Simulation summary

When a polar o-phase (Pca21) ZrO2 (001) film with 6 layers of metal ions and vacuum on both sides (polar axis c, 1×2 cell, with 2 × (OH⁻ added on the positive face and H⁺ added on the negative face), doped with 1 Hf for Zr per 53 Å² cell, dopants in the middle layers) is calculated with r²SCAN on r²SCAN+rVV10 geometries (remark: not checked against measurements), the solution energy (taking up monoclinic HfO2 and giving off monoclinic ZrO2) is 0.003 eV per Hf.